First-principles data

| Formula | Space group | System | Theory | Remark | Average inverse relaxation time for phonon-defect scattering at 0.5 THz [ns⁻¹] | Average inverse relaxation time for phonon-defect scattering at 1 THz [ns⁻¹] | Average inverse relaxation time for phonon-defect scattering at 1.5 THz [ns⁻¹] |
|---|---|---|---|---|---|---|---|
| ZnInGaO4 | R3m | Pt on In's site, ordered model, charge +1, no free-carrier scattering, 1e20 defects/cm³ | PBEsol (partly with r²SCAN force constants) + T-matrix and Boltzmann transport | the same calculation in r2SCAN missed its lab check on dopants that give free carriers; the defect's scattering is probably a little low; the real, disordered material conducts heat much less well | 0.020 | 0.29 | 1.4 |